BEEF-vdW predicts that a sheet of WVS4 in Pmma (2 layers) has a calculated E_gap of 0.00 eV.
PBEsol predicts that LaSc2AlO6 in R3 has a V/N of 11.4 Å^3/atom.
HSE06 predicts that an ordered CdS₀.₂Se₀.₈(100) slab in I-4m2 (slab thickness = 8.5 Å) has an ionization energy of 6.29 eV.
HISS predicts that the (11-20) surface of LiSrP in P-6m2 (8.5 Å film) has an ionization energy of 3.28 eV.
HSE06 gives La₃Al₃Ga₂SnO₁₄ in P321 an E_mix (ref. La₃Ga₅SnO₁₄ and La₃Al₅SnO₁₄, both P321) of 6.860 meV per atom.
PET-OMat-S (machine-learned potential) predicts that AuIn₂ in I4/mcm (remark: doubtful: it relaxed to a cell whose proportions differ from the given one's by over 8%) has an elastic stiffness constant C44 of 10.33 GPa, a Hill-averaged Poisson ratio of 0.407, a polycrystalline longitudinal sound velocity of 2.592 km s⁻¹, a transverse wave speed c_T in a polycrystalline solid of 1.025 km s⁻¹ and a θ_D from the mean sound velocity of 120.5 K. As measured, AuIn2 (CaF2 type, Fm-3m) has a Debye temperature of 187 K (calorimetric, from 1.4-4.2 K heat capacity, low-temperature calorimetry).
PBEsol gives a Ni₂GaGe₂(010) slab in Pmmn (slab thickness = 8.2 Å) a WF of 4.66 eV.
HISS+SOC predicts that a CdHg₂STe₂(100) slab in Imm2 (slab thickness = 6.7 Å) has a CBM depth below vacuum of 4.16 eV.
LDA predicts that I substituting for S in Al4TeSe2S in P3m1 (1 in 4) (remark: doubtful: the cell, or its vacuum, may be too small for this result) has a calculated maximum gap around the Fermi energy of 0.272 eV.
r2SCAN gives Pd₄Ni in I4/m a theoretical density of 11.28 g cm⁻³, a ⟨d_NN⟩ of 2.698 Å, an a-axis length of 6.087 Å, a c of 3.849 Å and an average bond length from Pd to its 12 closest atoms of 2.724 Å.
PBEsol predicts that Ba₆IrPtAu₂ in R3 has an electronic density of states near the Fermi level (within about 0.4 eV) of 0.635 states/eV per atom.
SG4 predicts that an antimony dopant on a tin site (Sb_Sn) (next to 3 Ge and 1 Sn) in ordered Sn₀.₃₇₅Ge₀.₃₇₅Si₀.₂₅ in Pm (site fraction 1/12) (remark: doubtful: it includes the strain energy of another functional's geometry) has a substitution energy E_sub of 0.50 eV.